First-principles data

crystal	space group	case	method	calculated smallest direct gap [eV]
Ge5SiN8	I-4	+1% biaxial strain in the (001) plane	LDA	2.276